{"formula": "O vacancy in a stack of monoclinic HfO₂(010) sandwiched between TiN(001) electrodes", "case": "4-fold Hf-coordinated site in m-HfO₂, 9.4 Å from the electrode's outermost plane at interface 2, 9.4×10¹³ cm⁻²", "xc": "HSE06 hybrid DFT", "remark": "one site in one model", "charge state adopted at the electrode's Fermi energy [e]": 0.00, "Bader electrons gained by the electrode from the defect": 0.00, "d_min(Hf–Hf) across the vacancy [Å]": 3.41}